| Crystal | Symmetry | Case | Theory | Remark | Result | observed |
|---|---|---|---|---|---|---|
| zirconium iron silicide ZrFe4Si2 | Cmmm | - | DFT (r2SCAN) | - | density ρ 6.46 g/cm³; decomposition energy (negative if stable) 79 meV atom⁻¹; energy of cohesion 5.15 eV per atom; density of states at the Fermi energy 0.44 per eV per atom | ZrFe4Si2 (P42/mnm): density 6.63 g/cm³ |
| thallium indium sulfide TlInS2 | I-4m2 | - | DFT (r2SCAN) | - | net spin moment 0.00 μB/atom | - |
| zirconium antimonide ZrSb | Fm-3m | - | DFT-PBE | - | computed band gap Eg 0.00 eV | - |
| PdRh2TiTe6 | P-31c | - | DFT (r2SCAN) | - | net spin moment 0.11 μB/atom | - |
| Sr3Ir4Sn4 | I-43m | - | DFT (r2SCAN) | - | V/N 24.3 A^3/atom | - |
| Th2GeO6 | Ccce | - | DFT (r2SCAN) | - | density ρ 8.74 g/cm³; decomposition energy (negative if stable) 21 meV atom⁻¹; energy of cohesion 7.03 eV per atom | - |
| NdMnGeH | P4/nmm | - | DFT (r2SCAN) | 4f moments left out | net spin moment 0.00 μB/atom | - |
| mercury fluoride Hg3F2 | Cmce | start: r²SCAN | GW (G₀W₀@r²SCAN) | - | computed band gap Eg 1.85 eV | - |
| Mn3HF5 | Pmn2_1 | start: HSE06 | DFT (HSE06) | - | bandgap of the HSE06 calculation used as input to G0W0 4.93 eV | - |
| Li6Hg2S5 | C2/m | - | DFT (r2SCAN) | - | shear modulus 8.1 GPa; Young's modulus 21 GPa | - |
| Cs2Tl2Bi | I4/m | - | DFT-PBE | - | V/N 52.7 A^3/atom | - |
| cesium lithium silver chloride Cs2LiAgCl4 | I-42d | - | DFT (r2SCAN) | - | V/N 29.2 A^3/atom | - |